Computed values

formula & space group & case & method & remark & bulk resistivity at room temperature [uOhm cm] \\
\hline
Hf2Zr3Rh & R-3m & at the lattice parameters of Hf2Ti3Rh & DFT-PBEsol & - & 58.1 \\
Ba2CuSi & R3m & - & DFT (r2SCAN) & - & 55.7 \\
Ti2TaNbRu4 & P4/mmm & - & DFT-PBEsol & - & 50.1 \\
Ti2IrSi2 & P4/mbm & - & DFT (r2SCAN) & doubtful & 91.2 \\
CoSn2 & I4/mcm & - & DFT (r2SCAN) & - & 12.5 \\
BaRhGe3 & I4mm & - & DFT-PBEsol & - & 24.4 \\
VAl2 & Cmmm & on the lattice of TiAl2 & DFT (r2SCAN) & - & 37.4 \\
Lu2InGe & Amm2 & - & DFT (r2SCAN) & - & 30.1 \\
HfPdAgIn & F-43m & - & DFT (r2SCAN) & - & 28.3 \\
Sr2Zn & I4/mmm & - & DFT-PBEsol & - & 20.5 \\
LaIrCu & P-6m2 & - & DFT-PBEsol & - & 39.8 \\
BaScCu2Si2 & P-3m1 & - & DFT-PBEsol & - & 31.1 \\
PdAu2In & P4/mmm & - & DFT (r2SCAN) & - & 13.3 \\
Ta2WMoP4 & Pmm2 & - & DFT (r2SCAN) & - & 32.2 \\
Hf2LiGa & Fm-3m & at the lattice parameters of Hf2CuGa & DFT-PBEsol & - & 24.8 \\
Nb3W2Al & P4/mmm & at the lattice parameters of V3W2Al & DFT-PBEsol & - & 17.5 \\